First-principles data

| formula | system | method | remark | log10 of the net rate per site in s⁻¹, ignoring competing reactions (150 °C) | log10 of the net rate per site in s⁻¹, ignoring competing reactions (250 °C) | log10 of the net rate per site in s⁻¹, ignoring competing reactions (350 °C) |
|---|---|---|---|---|---|---|
| methylated amorphous SiO2 with 2.8 Si-CH3/nm² and 1.4 OH/nm² (model of SiOCH) | reaction Ru(tmm)(CO)3 → Ru(tmm)(CO)2* + CO (Ru(tmm)(CO)3 = tricarbonyl(trimethylenemethane)ruthenium) at a full inhibitor layer of 1,3-diisopropylimidazol-2-ylidene (bound by IiPr + H* → C9H17N2*; 0.7 per nm²), in-plane cell area 1.45 nm², pressure of the gas 10 Pa | transition-state theory on HSE06-D3(BJ)//r²SCAN+rVV10 | not checked against measurements; from a constrained structure, not a true saddle; one patch of a glass that a learned potential made; the slab may have a lower form; with estimated vibrations | -27.4 | -22.3 | -18.8 |